CdMg$_2$Se$_4$Zn (I$\bar{4}$2m) was studied in G0W0 with the Wannier-Mott model (from r2SCAN) (remark: with the binding by the Wannier-Mott model), where its calculated optical gap by G0W0 and the Bethe-Salpeter equation equals 3.24 eV and its energy of the lowest direct exciton by G0W0 and the Bethe-Salpeter equation equals 3.24 eV. GaN$_2$Y (Pmc2$_1$) was studied in G0W0 with the Wannier-Mott model (from r2SCAN) (remark: estimated for the indirect exciton, with the direct one at 2.39 eV, and with the binding by the Wannier-Mott model), where its calculated optical gap by G0W0 and the Bethe-Salpeter equation equals 2.24 eV. Within G0W0 with the Bethe-Salpeter equation (from r2SCAN), Cs$_4$HfO$_4$ (P2$_1$/c) (remark: estimated for the indirect exciton, with the direct one at 4.42 eV) is found to have a calculated optical gap by G0W0 and the Bethe-Salpeter equation of 4.31 eV. Within G0W0 with the Bethe-Salpeter equation (from r2SCAN), Li2SO4 (P21/c) is found to have a calculated optical gap by G0W0 and the Bethe-Salpeter equation of 8.50 eV, an energy of the lowest direct exciton by G0W0 and the Bethe-Salpeter equation of 8.50 eV and a binding energy of the lowest singlet exciton on G0W0's levels of 1.40 eV. AlPSZn (R3m) was studied in G0W0 with the Wannier-Mott model (from r2SCAN) (remark: with the binding by the Wannier-Mott model), where its calculated optical gap by G0W0 and the Bethe-Salpeter equation equals 3.38 eV and its energy of the lowest direct exciton by G0W0 and the Bethe-Salpeter equation equals 3.38 eV. HgMg$_2$S$_4$Zn (Pmn2$_1$) was studied in G0W0 with the Wannier-Mott model (from r2SCAN) (remark: with the binding by the Wannier-Mott model), where its calculated optical gap by G0W0 and the Bethe-Salpeter equation equals 3.26 eV and its energy of the lowest direct exciton by G0W0 and the Bethe-Salpeter equation equals 3.26 eV. MgSe$_3$Zn$_2$ (Cc) was studied in G0W0 with the Wannier-Mott model (from r2SCAN) (remark: with the binding by the Wannier-Mott model), where its calculated optical gap by G0W0 and the Bethe-Salpeter equation equals 3.22 eV and its energy of the lowest direct exciton by G0W0 and the Bethe-Salpeter equation equals 3.22 eV. BLiS$_3$ (P2$_1$/c) was studied in G0W0 with the Bethe-Salpeter equation (from r2SCAN) (remark: estimated for the indirect exciton, with the direct one at 3.11 eV), where its calculated optical gap by G0W0 and the Bethe-Salpeter equation equals 2.89 eV. Within G0W0 with the Bethe-Salpeter equation (from r2SCAN), monoclinic Li2SnO3 (C2/c) (remark: estimated for the indirect exciton, with the direct one at 5.62 eV) is found to have a calculated optical gap by G0W0 and the Bethe-Salpeter equation of 5.50 eV. GaN$_2$Sc (Pmc2$_1$) was studied in G0W0 with the Wannier-Mott model (from r2SCAN) (remark: with the binding by the Wannier-Mott model), where its calculated optical gap by G0W0 and the Bethe-Salpeter equation equals 3.63 eV and its energy of the lowest direct exciton by G0W0 and the Bethe-Salpeter equation equals 3.66 eV. Within G0W0 with the Wannier-Mott model (from r2SCAN), olivine-type Mg$_2$Se$_4$Sn (remark: with the binding by the Wannier-Mott model) is found to have a calculated optical gap by G0W0 and the Bethe-Salpeter equation of 2.84 eV. O$_5$Sc$_2$Ti (Cmc2$_1$) was studied in G0W0 with the Bethe-Salpeter equation (from r2SCAN), where its calculated optical gap by G0W0 and the Bethe-Salpeter equation equals 4.62 eV, its energy of the lowest direct exciton by G0W0 and the Bethe-Salpeter equation equals 4.66 eV and its calculated binding energy of the exciton that the optical gap counts equals 0.90 eV. Within G0W0 with the Bethe-Salpeter equation (from r2SCAN), F$_7$PaRb$_2$ (C2/c) is found to have a calculated optical gap by G0W0 and the Bethe-Salpeter equation of 6.10 eV, an energy of the lowest direct exciton by G0W0 and the Bethe-Salpeter equation of 6.13 eV and a calculated binding energy of the exciton that the optical gap counts of 3.06 eV. Within G0W0 with the Bethe-Salpeter equation (from r2SCAN), Sr$_2$GaTaO$_6$ (strontium gallium tantalate) (I4/m) is found to have a calculated optical gap by G0W0 and the Bethe-Salpeter equation of 5.39 eV, an energy of the lowest direct exciton by G0W0 and the Bethe-Salpeter equation of 5.39 eV and a calculated binding energy of the exciton that the optical gap counts of 0.95 eV. Within G0W0 with the Bethe-Salpeter equation (from r2SCAN), BLaN$_2$ (P$\bar{1}$) (remark: estimated for the indirect exciton, with the direct one at 3.58 eV) is found to have a calculated optical gap by G0W0 and the Bethe-Salpeter equation of 3.36 eV.